HISS gives N_O in amorphous In-Ga-Zn-O (In:Ga:Zn = 1:4:1) (O site with Ga–O = 1.91 Å, Zn–O = 1.92 Å and In–O = 2.44 Å before defect formation) (remark: a learned potential made the glass; not checked against measurements, and a related check on crystals missed; a single hole may be bound too weakly; one site in one model) a transition level ε(1+/0) measured down from the CBM of 1.50 eV, a transition level ε(0/1-) measured down from the CBM of 1.38 eV, a transition level ε(1+/0) measured from the VBM of 2.57 eV and a transition level ε(0/1-) measured from the VBM of 2.69 eV.
HSE06 on r2SCAN geometries gives an O atom (bonded to 2 In, 1 Ga and 1 Zn at 1.85 to 2.38 Å) in low-density non-crystalline InGaZnO₄ (mass density 5.24 g/cm³) (undefected host, quenched structure no. 5) (remark: such values missed their lab check; a learned potential made the glass) a ¹⁷O quadrupole coupling constant (C_Q) of 4.29 MHz.
r2SCAN ΔSCF gives a Ga atom (neighbours O at 1.83, 1.87 and 1.88 Å; H at 1.54 Å; nearest metal In at 3.22 Å; 1.54 Å from the defect) at interstitial H (charge -1; as H on metal; nearest metals Ga at 1.5 Å, Ga at 2.6 Å, Ga at 2.9 Å, In at 2.9 Å and In at 3.3 Å) in amorphous indium-gallium oxide (2:1 In:Ga) (remark: not checked against measurements; a learned potential made the glass; usually not the lowest form at this charge; includes a lasting rearrangement of the glass; without the cell's charged background, about 0.2 eV higher per unit of positive charge) a Ga 2p core-level binding energy shift relative to the Ga average in the defect-free film of -0.63 eV.
optB86b-vdW on r2SCAN geometries gives Mn diffusing by the vacancy mechanism in ZrN (zirconium nitride) (space group Fm3̄m, cubic) (N-site species + V_N pair, chemical-potential range cut off by elemental precipitation or spontaneous vacancies, stability against other compounds not imposed) (remark: the same calculation in r2SCAN missed its lab check; diffusion in real samples may be far faster) a Q with thermal equilibrium vacancies (Zr-rich limit) of 2.44 eV and a Q with thermal equilibrium vacancies (N-rich limit) of 5.26 eV.